Calculated properties

Within PBEsol, a neutral lanthanum vacancy (7-fold site) in Sn2Zn2La3 (space group Immm, orthorhombic) (35-atom cell) is found to have a density of states within about 0.4 eV of the Fermi energy of 0.852 states/eV per atom.
Within LDA, an antimony-on-germanium substitution in CuAl2-type FeGe2 (1 in 16) is found to have a density of states within about 0.4 eV of the Fermi energy of 0.568 states/eV per atom, a spin polarization around the Fermi energy of -19.50 %, a total spin magnetic moment of the cell of 11.39 Bohr magnetons and a maximum local spin moment of 1.645 Bohr magnetons.
MgAu4CuAl2 (space group R-3m) was studied in PET-OMAD-S (machine-learned potential), where its lowest ω_opt(Γ) (< 0 if imaginary) equals 36.96 cm-1.
In substituting for Hg in Cd3Hg2S3Se2 (space group C2) (1 in 6) was studied in PBEsol, where its substitution energy E_sub equals -0.3 eV.
An iodine-on-sulfur substitution in SnHfS2Te2 (space group P-3m1, trigonal) (1 in 8) was studied in LDA, where its density of states within about 0.4 eV of the Fermi energy equals 0.319 states/eV per atom.
A neutral Au-on-Mg antisite (next to 2 Au and 10 Mg) in Mg7Au (space group Fm-3m) (64-atom cell) was studied in OFR2 (remark: doubtful), where its density of states within about 0.4 eV of the Fermi energy equals 0.474 states/eV per atom.
Within mBEEF, a gallium-on-aluminum substitution in Al2Zn3Ag2 (space group C2/m, monoclinic) (1 in 8) (remark: doubtful: it includes the strain energy of another functional's geometry) is found to have a substitution energy E_sub of 0.1 eV.
Within rigid-ion Morse (force field), ZnMgSiO4 (space group Cm, monoclinic) is found to have an arithmetic mean of the Voigt and Reuss shear moduli of 30.32 GPa, a VRH-averaged elastic modulus E of 83.82 GPa, a Poisson's ratio (Hill) of 0.382, a polycrystalline longitudinal sound velocity of 6.440 km/s, a transverse elastic wave velocity in the polycrystal of 2.812 km/s and a Debye characteristic temperature from elastic data of 422.0 K.
An isolated sheet of Pt2ZrS2Se4 (space group Cm, monoclinic) (4 layers) was studied in sX-LDA (remark: doubtful), where its electron affinity χ equals 5.2 eV.
a (100)-oriented ordered Zr0.5Ti0.5O2 surface (space group P-42_1m, tetragonal) (9.4 Å film) was studied in LDA (remark: doubtful: it includes the strain energy of another functional's geometry), where its E_surf equals 1.2 J/m^2.
A neutral Sr vacancy (site 1 of 2) in Sr3VN3 (space group Cmcm) (28-atom cell) was studied in DD-RSH-CAM, where its calculated gap between the highest occupied and lowest unoccupied levels equals 0.994 eV, its total spin magnetic moment of the cell equals 2 Bohr magnetons and its maximum local spin moment equals 0.674 Bohr magnetons.
Within PBEsol, Ce substituting for La in LaNbO4 (space group I41/a) (25% Ce) is found to have a total spin magnetic moment of the cell of 1 Bohr magnetons and a maximum local spin moment of 0.893 Bohr magnetons.